Q: What does r2SCAN with HSE06 band edges give for a H interstitial defect in monoclinic CdCu2GeTe2S2 in C2 (in the growth that favours it most)?
A: The E_form (E_F at midgap) is 1.53 eV.